r2SCAN+rVV10 predicts that monoclinic Ba6RhAu in C2/m has an average volume per atom of 49.5 Å³ per atom.
r2SCAN meta-GGA gives orthorhombic TlBaVO4(101) in Pnma (2 O termination above Tl, from the bulk band edges) an ionization potential of 6.04 eV.